| Crystal | Symmetry | Functional | Remark | Formation energy [eV/atom] |
|---|---|---|---|---|
| MoSnSe2S2 | No. 156 | PET-MAD-S 1.6 (machine-learned potential) | doubtful: it includes the strain energy of another functional's geometry | -0.41 |
| SiGeO4 | Pmn21 | DFT-PBEsol | - | -2.28 |